DFT results

formula & symmetry & case & theory & remark & result \\
\hline
Li2ScMg15Ge9 & F222 & (331) surface & DFT-r2SCAN & on the ScMg8 side of (331), N next to Sc, H to Ge and Sc & barrier to splitting adsorbed NH3 in r2SCAN 0.95 eV; transition-state energy for splitting NH3 in r2SCAN -0.37 eV \\
tetragonal GeN$_{4}$Si$_{2}$ & I$\bar{4}$2d, tetragonal & interstitial hydrogen & DFT-r2SCAN & in a cell of 28 atoms & binding energy of one added H atom -2.55 eV; volume that one added H atom takes up 8.0 Å³ \\
orthorhombic Cu$_{2}$LiPS$_{4}$ & Pmn2$_{1}$, orthorhombic & - & DD-r2SCANH with spin-orbit coupling & - & computed band gap 2.89 eV \\
triclinic MnO$_{14}$TiV$_{4}$ & P$\bar{1}$, triclinic & - & r2SCAN+U & - & shear modulus 28 GPa; Young's modulus 65 GPa \\
trigonal HfPt$_{6}$Rh$_{2}$ & P$\bar{3}$1m, trigonal & - & DFT-r2SCAN & - & net moment 0.00 μB per atom \\
cubic Co$_{9}$Fe$_{7}$ & Pm$\bar{3}$m, cubic & - & DFT-r2SCAN & - & largest atomic moment 3.08 μB; magnetisation 2.41 T; size of the spin polarisation at Fermi level 61 %; lead of parallel spins over the best other order 73 meV per magnetic atom \\
trigonal Ga$_{2}$KPt & P$\bar{3}$m1, trigonal & - & r2SCAN+rVV10 & - & shear modulus 7 GPa; Young's modulus 19 GPa \\
monoclinic Cu$_{2}$HgSeSnTe$_{3}$ & Cm, monoclinic & - & r2SCAN+rVV10 & - & energy of formation -0.20 eV per atom \\
cubic InO$_{6}$Sc$_{3}$ & Ia$\bar{3}$, cubic & - & DFT-r2SCAN & - & energy of formation -3.33 eV per atom \\
hexagonal AlInO$_{3}$ & P6$_{3}$/mmc, hexagonal & temperature: 300, carriers: electrons, doping: 19 & DFT-r2SCAN & - & mobility of electrons at 300 K by AMSET along the second-best axis 298 cm²/(V s); share of polar phonons in the pure crystal's scattering of electrons at 300 K 96 %; rate at which polar phonons scatter electrons in the pure crystal at 300 K 19.3 per ps; mobility with 10¹⁹ electrons per cm³ at 300 K by AMSET 149 cm²/(V s); conductivity with 10¹⁹ electrons per cm³ at 300 K by AMSET 239 S/cm; peak power factor with electrons at 300 K by AMSET along the best axis 3.8 μW/(cm K²) \\
triclinic CF$_{5}$NS$_{2}$(011) surface & P$\bar{1}$, triclinic & - & r2SCAN+rVV10 & - & surface energy 0.10 J/m² \\
cubic Co$_{2}$MnV & Fm$\bar{3}$m, cubic & - & DFT-r2SCAN & - & computed band gap 0.00 eV \\